Calculated properties

sinoite (disilicon dinitride oxide), point defect V_{Si}, charge +1, spin 1/2, about C1 symmetry, nucleus: N with 3 Si at 1.72 to 1.74 Å, 2.48 Å from the atom with the most spin | PBEsol on HSE06 geometries (remark: the state is in doubt) | ¹⁴N Fermi contact hyperfine constant: 7.87 MHz | axial part b of the ¹⁴N hyperfine interaction (A∥ = a_iso + 2b): 13.1 MHz | ¹⁴N NQCC: -0.64 MHz | ∫(ρ↑ − ρ↓) dV over the atom's Voronoi cell: 0.252 electrons
beta-silicon nitride, point defect Ti_{i}, charge +2, spin 1, about S6 symmetry, nucleus: N with 3 Si at 1.70 to 1.73 Å, 4.47 Å from the atom with the most spin, mean of 6 alike | DD-PBE0 on HSE06 geometries | ¹⁴N Fermi contact hyperfine constant: 0.34 MHz | axial part b of the ¹⁴N hyperfine interaction (A∥ = a_iso + 2b): 0.11 MHz | ¹⁴N NQCC: -2.40 MHz | ∫(ρ↑ − ρ↓) dV over the atom's Voronoi cell: 0.002 electrons
wurtzite GaN [P63mc], Al on Ga's site next to interstitial N, charge +2, spin 1/2, about C1 symmetry, nucleus: N with 1 N at 1.18 Å and 2 Ga at 2.06 to 2.12 Å, 1.18 Å from the atom with the most spin | DD-PBE0 on HSE06 geometries | ¹⁴N Fermi contact hyperfine constant: 1.88 MHz | axial part b of the ¹⁴N hyperfine interaction (A∥ = a_iso + 2b): 16.6 MHz | ¹⁴N NQCC: 4.30 MHz | ∫(ρ↑ − ρ↓) dV over the atom's Voronoi cell: 0.270 electrons
wurtzite aluminum nitride [P6_3mc], point defect C_{N}, charge +1, spin 1, about C1 symmetry, nucleus: N with 4 Al at 1.87 to 1.90 Å, 3.05 Å from the atom with the most spin | DD-PBE0 on HSE06 geometries | ¹⁴N Fermi contact hyperfine constant: 2.04 MHz | axial part b of the ¹⁴N hyperfine interaction (A∥ = a_iso + 2b): 1.72 MHz | ¹⁴N NQCC: 0.36 MHz | ∫(ρ↑ − ρ↓) dV over the atom's Voronoi cell: 0.059 electrons
hexagonal boron nitride, point defect V_{B}, at the measured lattice, charge -1, spin 1, about D3h symmetry, nucleus: N with 2 B at 1.40 Å, with the most spin, mean of 3 alike | PBEsol on HSE06 geometries | ¹⁴N Fermi contact hyperfine constant: 47.4 MHz | axial part b of the ¹⁴N hyperfine interaction (A∥ = a_iso + 2b): 13.7 MHz | ¹⁴N NQCC: 1.77 MHz | ∫(ρ↑ − ρ↓) dV over the atom's Voronoi cell: 0.565 electrons